Calculated properties

compound; symmetry; functional; C11 [GPa]; C12 [GPa]; C13 [GPa]; C33 [GPa]; C44 [GPa]; C66 [GPa]
ZrTiPdIn; P4mm, #99; DFT (r2SCAN); 151; 76.3; 113; 145; 71.3; 40.0